Calculated properties

| crystal | symmetry | system | functional | remark | result |
|---|---|---|---|---|---|
| Al4SnO7 | Pmn21 | - | HSE06 | - | high-frequency dielectric constant 2.96; n 1.72; birefringence Δn 0.044; below-gap reflectance 0.070; electronic polarizability 15.3 Å³ per formula unit |
| rhombohedral Bi$_{2}$MgMnO$_{6}$ | R3 | - | r²SCAN+U and HSE06 | - | low-frequency dielectric constant 39.9 |
| TmH2 | Fm-3m | - | r2SCAN | - | ω$_{p}$ 5.1 eV; Fermi-surface rms of the electron group velocity 0.75 ×10⁶ m/s; Allen–Dynes logarithmically averaged phonon energy 25 meV; α²F(ω)/ω-weighted RMS phonon energy 68 meV; λ⟨ω²⟩ 1500 meV²; phonon energy ħω where cumulative λ(ω) reaches λ/2 15 meV |
| orthorhombic AlGaS$_{3}$ | Cmc2$_{1}$ | at 300 K | r²SCAN+rVV10 | - | upper cut-off frequency enclosing 50% of the integrated spectral thermal conductivity κ(ω) 58 1/cm; upper cut-off frequency enclosing 90% of the integrated spectral thermal conductivity κ(ω) 137 1/cm |
| Cu2SiS3 | Imm2 | - | r2SCAN | - | maximum squared thickness-shear coupling factor 0.6 %; maximum clamped-film piezoelectric constant e$_{31}$,f 0.24 C/m²; highest piezoelectric harvester figure of merit 0.7 GPa |
| Cd5TeS4 | R3m | - | r²SCAN+rVV10 | without LO-TO splitting | top zone-centre optical mode 296 1/cm |
| orthorhombic AgCrO$_{4}$Pd | Imma | - | r²SCAN+U | - | mean on-site interatomic force constant (IFC) for Ag 90 N/m; mean on-site interatomic force constant (IFC) for Pd 505 N/m; mean on-site interatomic force constant (IFC) for Cr 331 N/m; mean on-site interatomic force constant (IFC) for O 215 N/m |
| triclinic FeMgO$_{7}$P$_{2}$ | P-1 | - | r²SCAN+U | - | mean on-site interatomic force constant (IFC) for Mg 155 N/m; mean on-site interatomic force constant (IFC) for Fe 169 N/m; mean on-site interatomic force constant (IFC) for P 1032 N/m; mean on-site interatomic force constant (IFC) for O 370 N/m |
| orthorhombic Li$_{3}$NbO$_{4}$ | Pmn2$_{1}$ | - | r2SCAN | signs depend on the cell's orientation | electronic EO coefficient r$_{33}$^el -0.25 pm/V; electronic EO coefficient r$_{13}$^el 0.47 pm/V; electronic EO coefficient r$_{51}$^el 0.45 pm/V; electronic EO coefficient r$_{42}$^el 0.44 pm/V; electronic EO coefficient r$_{23}$^el 0.48 pm/V |
| monoclinic CaMn$_{4}$O$_{12}$Y$_{3}$ | Pm | at 600 K | r²SCAN+U | - | cubic force at classical thermal amplitudes (% of harmonic) 22; four-phonon percentage of the total scattering rate of heat-carrying phonons 8; percentage of lattice thermal conductivity from wave-like tunnelling 36 |
| trigonal O$_{15}$Sr$_{5}$Ta$_{4}$ | P-3c1 | - | r2SCAN | - | phonon cut-off frequency ν$_{max}$ 876 1/cm; average phonon frequency ⟨ω⟩ 324 1/cm; Debye temperature from the first moment of the phonon density of states 621 K; width of the largest phonon bandgap 51 1/cm; zero-point energy correction 60.2 meV/atom; specific heat capacity at constant volume c$_{V}$ (T = 298 K) 0.339 J/g·K |
| Sr2CaSe3 | P-3m1 | - | r²SCAN and r²SCAN+rVV10 | - | high-frequency dielectric constant 4.86; ionic permittivity 5.54; n 2.20; birefringence Δn 0.002; below-gap reflectance 0.141; electronic polarizability 23.2 Å³ per formula unit |